Within MACE-MPA-0 (machine-learned potential), Fe4CoSi2 [R-3m, no. 166] is found to have a Voigt–Reuss–Hill shear modulus of 83.71 GPa, a modulus of elasticity (Hill average) of 215.0 GPa, an elastic modulus C11 of 318.5 GPa, an elastic modulus C12 of 135.8 GPa, an elastic modulus C13 of 68.93 GPa and an elastic modulus C33 of 316.6 GPa.